When C(O)-F(O) in monoclinic gallium(III) oxide (charge state -1, at two O sites coordinated by 4 Ga at 1.87–2.07 Å and 3 Ga at 1.84–1.94 Å, respectively) is calculated with r2SCAN, the average net Bader charge of 2 gallium atoms at a distance of 1.6 Å from the defect centre is 1.77 e, the average net Bader charge of 2 oxygen atoms at a distance of 2.6 Å from the defect centre is -1.32 e, the Bader partial charge q on one gallium atom lying 2.6 Å from the defect center is 1.78 e, the average net Bader charge of 2 oxygen atoms at a distance of 2.7 Å from the defect centre is -1.30 e, the Bader partial charge q on one gallium atom lying 3.1 Å from the defect center is 1.94 e and the Bader partial charge q on one gallium atom lying 3.2 Å from the defect center is 1.66 e.